{"compound": "In2Cu2Hf2Se5S", "space_group": "No. 6", "method": "HSE06", "remark": "doubtful: it includes the strain energy of another functional's geometry", "mixing enthalpy with respect to P21/m InCuHfSe3 and P21/m InCuHfS3 [meV per atom]": 2.883}